{"formula": "cubic LiScPdGe", "sg": "F-43m", "xc": "DFT-LDA", "calculated band gap [eV]": 0.64}
{"formula": "orthorhombic NaTlAu2I4", "sg": "I222", "xc": "LC-ωPBE", "calculated minimum direct energy gap [eV]": 7.835}
{"formula": "Rb2MgBr2Cl2", "sg": "I4/mmm", "case": "on the lattice of Cs2MgBr2Cl2", "xc": "r²SCAN", "calculated minimum direct energy gap [eV]": 4.894}
{"formula": "Sn2Hg2ZnSe5", "sg": "I-4m2", "xc": "PET-MAD-S 1.6 (machine-learned potential)", "E_f [eV per atom]": -0.27}
{"formula": "SrAg3", "sg": "P63/mmc", "xc": "HSE", "total energy with respect to the R-3m structure [meV per atom]": -17.97}
{"formula": "α-KrF2", "sg": "I4/mmm", "case": "under an applied pressure of 2 GPa", "xc": "GLLB-SC", "remark": "doubtful: the differences between the cells may be largely numerical noise or rounding", "reciprocal of the direction-averaged inverse hole effective mass [m_0]": 2.897}
{"formula": "orthorhombic TaSi3C4", "sg": "Amm2", "xc": "DFT-LDA", "electronic density of states near the Fermi level (within about 0.2 eV) [states/eV per atom]": 0.260}
{"formula": "tetragonal Sc2TiCu", "sg": "P4/mmm", "case": "uniaxially strained by -1.5% along [001]", "xc": "r²SCAN", "average transverse strain [%]": 0.578}
{"formula": "monoclinic Ag8In3", "sg": "C2/m", "case": "+1.2% shear deformation between [100] and [010]", "xc": "r²SCAN", "electronic density of states near the Fermi level (within about 0.4 eV) [states/eV per atom]": 0.267, "E_strained − E_unstrained [meV per atom]": 0.464, "tangential stress [GPa]": 0.629}
{"formula": "trigonal Fe2Mn3Pt", "sg": "P-3m1", "case": "under biaxial strain of -3.6% in the (0001) plane", "xc": "GGA-PBEsol", "a-axis lattice constant [angstrom]": 3.928, "cell length c [angstrom]": 5.182, "mass density [g/cm³]": 11.31, "mean NN distance [angstrom]": 2.403, "shortest Pt nearest-neighbour distance [angstrom]": 2.485, "maximum first-shell Pt–neighbour separation r_max [angstrom]": 2.591}
{"formula": "hexagonal VPdS2", "sg": "P-6m2", "xc": "PBEsol+SOC", "electronic density of states near the Fermi level (within about 0.2 eV) [states/eV per atom]": 0.628}
{"formula": "hexagonal Lu2O3", "xc": "PBEsol0", "calculated minimum direct energy gap [eV]": 6.187, "experimental value": "Lu2O3 (Ia-3): band gap 5.5 eV"}